Simulation summary

According to HSE06 (partly with r²SCAN force constants) + T-matrix and Boltzmann transport, Ag on Ga's site in ZnInGaO4 (space group R3m) (ordered model, neutral, 1e20 defects/cm³) (remark: the same calculation in r2SCAN missed its lab check; the real, disordered material conducts heat much less well) has a mean inverse phonon lifetime at 0.5 THz from defect-induced force-constant changes alone of 0.018 ns⁻¹, a mean inverse phonon lifetime at 1 THz from defect-induced force-constant changes alone of 0.27 ns⁻¹, a mean inverse phonon lifetime at 1.5 THz from defect-induced force-constant changes alone of 1.4 ns⁻¹, a mean inverse phonon lifetime at 2 THz from defect-induced force-constant changes alone of 7.8 ns⁻¹, a mean inverse phonon lifetime at 3 THz from defect-induced force-constant changes alone of 57 ns⁻¹ and a mean inverse phonon lifetime at 4 THz from defect-induced force-constant changes alone of 50 ns⁻¹.